{"compound": "Ti2AlC", "space_group": "P63/mmc", "system": "F trapped at a vacancy of C, F next to 6 Ti", "method": "r²SCAN+rVV10 on rescaled r²SCAN geometries", "remark": "not checked against measurements", "Eb of interstitial F to the vacancy (no ZPE, Eb > 0 for attraction) [eV]": 1.46, "F–vacancy binding energy (relative to interstitial F, positive for attraction, with r2SCAN ZPE correction) [eV]": 1.44}
{"compound": "hexagonal TaB2 (tantalum diboride)", "space_group": "P6/mmm, no. 191", "system": "V_B–F complex, F next to 1 B", "method": "r2SCAN meta-GGA", "remark": "not checked against measurements; the real crystal is probably full of vacancies, unlike this ideal one", "Eb of interstitial F to the vacancy (no ZPE, Eb > 0 for attraction) [eV]": 1.82, "ZPE-corrected binding energy of interstitial fluorine to the vacancy (positive for attraction) [eV]": 1.83}
{"compound": "cubic NbC (niobium monocarbide)", "space_group": "Fm-3m, no. 225", "system": "V_Nb–F complex, F next to 5 Nb and 7 C, host C displaced off the lattice sites", "method": "RPBE on rescaled r²SCAN geometries", "remark": "not checked against measurements", "Eb of interstitial F to the vacancy (no ZPE, Eb > 0 for attraction) [eV]": 3.58, "F–vacancy binding energy (relative to interstitial F, positive for attraction, with r2SCAN ZPE correction) [eV]": 3.58}